1. A15 PtMo3 in No. 223, substitutional gold on the platinum site (Au_Pt), 1 out of 8: SCAN+rVV10 DOS within ~0.4 eV of EF 0.976 states/eV per atom
2. zirconium niobium titanium silicide ZrNbTi6Si8 in No. 10: r2SCAN DOS within ~0.4 eV of EF 0.552 states/eV per atom
3. cerium cobalt germanide CeCoGe3 in No. 107: HSE12s (remark: doubtful: the cells may be in different spin or electronic states, so their differences needn't come from the stated change) DOS within ~0.4 eV of EF 0.532 states/eV per atom
4. intermetallic Nb2W4Mo3 in No. 164: SOGGA DOS within ~0.4 eV of EF 0.477 states/eV per atom
5. intermetallic TiNbCo4Al2 in No. 115: LDA DOS within ~0.4 eV of EF 0.858 states/eV per atom
6. Mn2CoCu3Ni2 in Fmmm: BEEF-vdW DOS within ~0.4 eV of EF 0.681 states/eV per atom, spin polarization ratio near the Fermi energy -26.35 %, maximum site-projected spin moment 3.523 μ_B, excess enthalpy over a mechanical mixture of P4/mmm MnCo2Ni and P4/mmm MnCu2Ni 5.874 meV per atom
7. KV3Sb5 in P6/mmm, neutral Sb vacancy (6-fold site), 27-atom cell: r2SCAN DOS within ~0.4 eV of EF 0.560 states/eV per atom
8. hexagonal Pd2Ge, substitutional lead on the palladium site (Pb_Pd) (11-fold site), dopant: Pb, 5.56%: r²SCAN+SOC DOS within ~0.4 eV of EF 0.249 states/eV per atom
9. intermetallic TiTaNbCo9 in No. 38, neutral cobalt vacancy (V_Co) (next to 8 Co, 1 Nb, 1 Ta and 2 Ti), cell size N_atoms = 24: rMS-RPBEl DOS within ~0.4 eV of EF 0.954 states/eV per atom
10. intermetallic Nb6PtAl in No. 200, neutral platinum-on-niobium antisite (Pt_Nb), cell size N_atoms = 32: r²SCAN+SOC DOS within ~0.4 eV of EF 0.992 states/eV per atom
11. intermetallic ScNiZn3 in No. 221, neutral zinc-on-nickel antisite (Zn_Ni), cell size N_atoms = 30: mTASK DOS within ~0.4 eV of EF 0.400 states/eV per atom
12. TiIrSi in Pnma, Cr substituting for Ti, 1 in 8: HSEsol (remark: doubtful: the cells may be in different spin or electronic states, so their differences needn't come from the stated change) DOS within ~0.4 eV of EF 0.324 states/eV per atom
13. V3C2Si in No. 194: mBEEF DOS within ~0.4 eV of EF 0.667 states/eV per atom
14. Hf5Ti2C7 in C2/m, N substituting for C (site 2 of 4), 1 in 21: r²SCAN+SOC DOS within ~0.4 eV of EF 0.125 states/eV per atom
15. PtSeTe in No. 156, neutral tellurium vacancy (V_Te) (site 4 of 4), cell size N_atoms = 36: r²SCAN+rVV10 DOS within ~0.4 eV of EF 0.340 states/eV per atom
16. Sc10Sb3Te3 in P-62m, In substituting for Sc (next to 3 Sb, 2 Sc and 3 Te), 1 in 20: HSE06 DOS within ~0.4 eV of EF 0.570 states/eV per atom